- amorphous mixed oxide of indium, gallium and zinc in the atomic proportions 1:3:2, O atom (bonded to 1 Ga and 3 Zn; 3.96 Å from the defect) at an O vacancy (charge +2; the missing O was bonded to 2 Ga and 1 Zn; nearest metals Ga at 1.9 Å, Zn at 2.6 Å, Ga at 2.6 Å, Ga at 3.3 Å and Zn at 3.4 Å): r2SCAN (remark: such values missed their lab check; a learned potential made the glass) NQCC C_Q for ¹⁷O 3.78 MHz, quadrupole asymmetry parameter η 0.39